Calculated properties

Formula, Case, Functional, Remark, Out-of-plane polar cation-anion offset in cation plane 7 [Å], Out-of-plane polar cation-anion offset in cation plane 8 [Å]
a shorted capacitor of wurtzite Al0.86B0.14N (0001) between N-ended MoN(0001) electrodes, "8 cation planes thick, ordered alloy with zigzag chains of the rarer cation, NiAs-type MoN strained to fit the film, abrupt single-domain model, planes counted from the interface that the polarization points away from", r²SCAN+rVV10, not checked against measurements; the electrode is strained by up to 6.4%; an electrode reconstructed, 0.53, 0.56